W(110), with half a layer of O in threefold hollows (2×1), surface W atom (bonded to 2 O and 10 W, and to Cl of the adsorbate; 1.1 Å below the adsorbate-free surface's top heavy atom; one of 2 alike) beside the adsorbed product of the step TiCl4 → TiCl3* + Cl*, coverage 0.88 per nm² by PBEsol ΔSCF on r2SCAN+rVV10 geometries (remark: its lab check passed, but had no case like this; the product may have lower forms) → W 4f7/2 binding energy (referenced to the Fermi level, calibrated to one measured line) 31.82 eV, W 4f7/2 BE shift from the substrate signal 0.43 eV